- HgZn5Se3Te3 (Cm), neutral Se-on-Te antisite (site 2 of 3), 36-atom cell, from the pure elements: PET-MAD-S 1.6 (machine-learned potential) formation energy -0.48 eV
- Au3InBiSb (Amm2): PET-OMat-S (machine-learned potential) atomic volume 24.7 A^3/atom
- Mg3In2SnO8 (Cm), neutral O vacancy (VO) (site 6 of 8), 28-atom supercell: hybrid DFT (HSE06) calculated widest gap in the density of states around EF 2.288 eV, calculated energy gap between occupied and unoccupied states 2.288 eV
- Rh5CuAl4 (P4/mmm), (110) surface plane, 6.3 Å thick layer: hybrid DFT (HSE06) (remark: doubtful: it includes the strain energy of another functional's geometry) specific surface energy 2.20 J/m2
- CaRh3Sn2 (P6mm), neutral Rh vacancy (VRh), 36-atom cell, μi = μi(pure element): hybrid DFT (HSE06) (remark: doubtful: it includes the strain energy of another functional's geometry) formation energy 1.51 eV
- UHg2 (P6/mmm), (11-20) surface, 7.6 Å film: DFT (r2SCAN) work function 4.00 eV
- MgZr2In (P4/mmm): hybrid DFT (HSE06) electronic density of states near the Fermi level (within about 0.4 eV) 0.668 states/eV per atom
- Sr2RhCuO6, (100) surface slab, roughly 10 angstroms thick: DFT (PBEsol) electronic density of states near the Fermi level (within about 0.2 eV) 0.451 states/eV per atom, spin polarisation of the electronic states near the Fermi level -35.09 %, largest on-site spin moment 0.862 Bohr magnetons
- HfTa3Pt4Si4 (Pm): DFT (PBEsol) electronic density of states near the Fermi level (within about 0.4 eV) 0.492 states/eV per atom, HfPtSi–TaPtSi mixing energy (Pnma endmembers as reference) 3.517 meV atom⁻¹
- ordered W0.5Mo0.5S1.5Se0.5, As incorporated on the S sublattice (AsS) (site 2 of 3) in a sheet, dopant: As, 8.33%: hybrid DFT (HSE06) calculated widest gap in the density of states around EF 1.839 eV, calculated energy gap between occupied and unoccupied states 0.000 eV
- KBiSe2 (R3m), neutral Se vacancy (VSe) (site 2 of 2), 28-atom cell, μi = μi(pure element): hybrid DFT (HSE06) (remark: doubtful: it includes the strain energy of another functional's geometry) formation energy 2.34 eV
- Cs2TlMnCl6 (Fm-3m), neutral Mn vacancy (VMn), 40-atom supercell: r2SCAN-L electronic density of states near the Fermi level (within about 0.4 eV) 0.054 states/eV per atom, spin polarisation of the electronic states near the Fermi level 54.93 %, total spin moment per cell 15 Bohr magnetons, largest on-site spin moment 4.404 Bohr magnetons
- palladium silicide (P31m), Li incorporated on the Pd sublattice (LiPd) (4-fold site), 1 in every 18 substituted: DFT-LDA electronic density of states near the Fermi level (within about 0.4 eV) 0.195 states/eV per atom
- Au4GaSnSb2 (I4/mmm): hybrid DFT (HSE06) electronic density of states near the Fermi level (within about 0.4 eV) 0.393 states/eV per atom
- Ir4SbAs3S4 (R3): DFT-LDA electron effective mass 0.65 m_0
- CrZrCN (R3m), Hf incorporated on the Zr sublattice (HfZr), dopant: Hf, 25%: SCAN (remark: not the ground state) electronic density of states near the Fermi level (within about 0.4 eV) 0.226 states/eV per atom, spin polarisation of the electronic states near the Fermi level 52.64 %, total spin moment per cell 11.06 Bohr magnetons, largest on-site spin moment 2.749 Bohr magnetons
- YMn2Ge2 (Fmmm): v2-sregTM electronic density of states near the Fermi level (within about 0.4 eV) 0.524 states/eV per atom, spin polarisation of the electronic states near the Fermi level -22.42 %, largest on-site spin moment 2.166 Bohr magnetons; vs experimental value: YMn2Ge2 (phase not stated): ordered moment 1.8 μB (for Mn, 80 K, approximate, common to the compound series, neutron diffraction)
- Sc5Si2Te2 (Cmce): vdW-DF3-opt1 (remark: doubtful: it includes the strain energy of another functional's geometry) heat of formation -1.03 eV atom⁻¹
- Ca3MgIn4 (P4/mmm), (110) surface plane, 5.3 Å thick layer: DFT (r2SCAN) (remark: doubtful: the cells may differ in a second way, such as a distortion that only some of them made, so their differences needn't come from the stated change) work function 3.11 eV
- ordered Hf0.75Zr0.25S2 (R-3m): rev-vdW-DF2 calculated smallest direct gap 0.827 eV
- Cu3V2O8 (P21/c), Mn substituting for Cu (site 1 of 2), 1 in 6: r2SCAN+rVV10 (remark: not the ground state) total spin moment per cell 8 Bohr magnetons, largest on-site spin moment 3.393 Bohr magnetons
- YbCo2Si2 (Fmmm): hybrid DFT (HSE06) electronic density of states near the Fermi level (within about 0.4 eV) 0.354 states/eV per atom
- HfTiNiSi2 (I-4m2): r2SCAN+rVV10 atomic volume 15.1 A^3/atom
- CuBiO3, (001) surface slab, thickness: approx. 13 Å, indexing: ordered cell, substitution: Sb for outermost Bi: PBEsol+D3(BJ) electron affinity (EA) 5.71 eV
- PtCoGe, (010) film, about 9 Å thick (on the ordered crystal's own axes), with Ni for the outermost Co: DFT (r2SCAN) (remark: doubtful) work function 4.95 eV
- Mg5VO6 (C2/m), (010) surface plane, 4.5 Å thick layer: LDA+U largest on-site spin moment 1.843 Bohr magnetons
- ordered Ga0.6Al0.4P0.4Sb0.6 (R3m), neutral Sb antisite on the Ga site (SbGa) (next to 1 P and 3 Sb), 30-atom supercell: DFT (r2SCAN) (remark: doubtful: the average over energy may be far from the value at the Fermi level itself, and can even change the other way) electronic density of states near the Fermi level (within about 0.4 eV) 0.090 states/eV per atom
- Bi2Fe4SO8 (Pm), two solute atoms near each other: DFT (PBEsol) (remark: not the ground state; doubtful: the moment doesn't fit the electron count, so bands are partly filled on this k-mesh) electronic density of states near the Fermi level (within about 0.4 eV) 0.624 states/eV per atom, spin polarisation of the electronic states near the Fermi level -54.12 %, total spin moment per cell 27.64 Bohr magnetons, largest on-site spin moment 3.642 Bohr magnetons
- Pb2AsI (R3m), neutral As antisite on the Pb site (AsPb) (3-fold site), 28-atom cell, μi = μi(pure element): DFT (PBEsol) formation energy 1.10 eV
- ScZr4In (C2/m), Nb incorporated on the Sc sublattice (NbSc), 1 in every 6 substituted: SevenNet-l3i5 (machine-learned potential) substitution energy 0.67 eV
- ordered AlP0.2As0.2Sb0.6 (R3m), (11-20) surface plane, 8.4 Å thick layer: rVV10 (remark: doubtful: it includes the strain energy of another functional's geometry) specific surface energy 0.66 J/m2
- TiAuAl (I4mm), (110) surface, 8.3 Å film: AM05 (remark: doubtful: it includes the strain energy of another functional's geometry) specific surface energy 1.74 J/m2